First-principles data

TiO(CO$_3$) in P2$_1$2$_1$2$_1$ | r²SCAN+rVV10 | density 3.05 g cm⁻³ | energy relative to the most stable decomposition products 59 meV per atom | E$_{coh}$ 6.33 eV per atom
NiIn2Te4 in P-3m1 | r²SCAN+rVV10 | density 6.03 g cm⁻³ | energy relative to the most stable decomposition products 48 meV per atom | E$_{coh}$ 3.20 eV per atom
Li5Fe3Ti2O10 in P1 | r²SCAN+U | density 4.12 g cm⁻³ | energy relative to the most stable decomposition products 23 meV per atom
Sc2Mn3Co in Cmcm | r²SCAN | density 5.54 g cm⁻³ | energy relative to the most stable decomposition products 33 meV per atom | E$_{coh}$ 3.90 eV per atom | density of states at the Fermi level 0.65 per eV per atom
Ti2CrMn in Fm-3m | r²SCAN | density 5.95 g cm⁻³ | energy relative to the most stable decomposition products 42 meV per atom | E$_{coh}$ 4.04 eV per atom | density of states at the Fermi level 0.72 per eV per atom
AgAsSe3 in P-1 | r²SCAN+rVV10 | density 5.24 g cm⁻³ | energy relative to the most stable decomposition products 48 meV per atom | E$_{coh}$ 2.94 eV per atom
W$_2$NiCu in I4/mmm | r²SCAN | density 15.17 g cm⁻³ | energy relative to the most stable decomposition products 315 meV per atom | E$_{coh}$ 5.83 eV per atom | density of states at the Fermi level 1.11 per eV per atom
Sc$_6$CdGaC$_2$ in Fm$\bar{3}$m | r²SCAN | density 4.31 g cm⁻³ | energy relative to the most stable decomposition products 12 meV per atom | E$_{coh}$ 4.99 eV per atom | density of states at the Fermi level 0.79 per eV per atom
Ti$_2$Ga$_2$N in P2$_1$/m | r²SCAN | density 5.84 g cm⁻³ | energy relative to the most stable decomposition products 111 meV per atom | E$_{coh}$ 4.94 eV per atom | density of states at the Fermi level 0.48 per eV per atom
Co3Ag3Sb4 in P3 | r²SCAN+rVV10 | density 9.15 g cm⁻³ | energy relative to the most stable decomposition products 110 meV per atom | E$_{coh}$ 3.54 eV per atom | density of states at the Fermi level 0.45 per eV per atom
Hf$_2$TiN$_4$ in C2/m | r²SCAN | density 8.39 g cm⁻³ | E$_{coh}$ 7.03 eV per atom
Ta$_2$Nb$_4$C$_5$ in C2/m | r²SCAN | density 9.86 g cm⁻³ | energy relative to the most stable decomposition products -8 meV per atom | E$_{coh}$ 7.96 eV per atom | density of states at the Fermi level 0.35 per eV per atom
AgMo$_2$O$_2$(PO$_4$)(P$_2$O$_7$) in P2$_1$/c | r²SCAN+U | density 3.98 g cm⁻³ | energy relative to the most stable decomposition products -6 meV per atom
La$_5$Al$_5$ThZr$_4$O$_{25}$ in P$\bar{1}$, nonmagnetic calculation | r²SCAN | density 6.52 g cm⁻³ | E$_{coh}$ 7.05 eV per atom
melanothallite (Cu$_2$OCl$_2$) | r²SCAN+U | density 4.03 g cm⁻³ | energy relative to the most stable decomposition products 0 meV per atom; vs experiment: density = 4080 kg/m³
Sr3Fe2B4C4AsP in Aea2 | GGA-PBEsol | density 4.76 g cm⁻³ | energy relative to the most stable decomposition products 85 meV per atom | density of states at the Fermi level 0.16 per eV per atom
ScIn$_3$S$_6$ in C2/c | r²SCAN+rVV10 | density 4.14 g cm⁻³ | energy relative to the most stable decomposition products 27 meV per atom | E$_{coh}$ 4.17 eV per atom
CaPd$_5$C$_3$ in P$\bar{3}$ | r²SCAN | density 7.97 g cm⁻³ | energy relative to the most stable decomposition products 64 meV per atom | E$_{coh}$ 5.24 eV per atom | density of states at the Fermi level 0.69 per eV per atom
GeMoO4 in I41md | r²SCAN+U | density 6.16 g cm⁻³ | energy relative to the most stable decomposition products 32 meV per atom
ZrTi$_2$Mo$_2$N$_5$ in C2/m | r²SCAN | density 7.25 g cm⁻³ | energy relative to the most stable decomposition products 135 meV per atom | E$_{coh}$ 6.29 eV per atom | density of states at the Fermi level 0.47 per eV per atom
Co2Hf2NbN5 in P21/m | r²SCAN | density 9.79 g cm⁻³ | energy relative to the most stable decomposition products 77 meV per atom | E$_{coh}$ 6.34 eV per atom | density of states at the Fermi level 0.17 per eV per atom
Mg$_4$VO$_5$ in I4/mmm | r²SCAN | density 4.01 g cm⁻³ | energy relative to the most stable decomposition products 18 meV per atom | E$_{coh}$ 5.38 eV per atom
Zn2SiO4-III in Pnma | r²SCAN | density 4.27 g cm⁻³ | energy relative to the most stable decomposition products 14 meV per atom | E$_{coh}$ 4.96 eV per atom; vs experiment: Zn2SiO4 (willemite, R-3): density = 4 g/cm³ (specific gravity of mineral)
Nb8V3N12 in P-31m | r²SCAN | density 7.33 g cm⁻³ | energy relative to the most stable decomposition products 32 meV per atom | E$_{coh}$ 6.63 eV per atom | density of states at the Fermi level 0.27 per eV per atom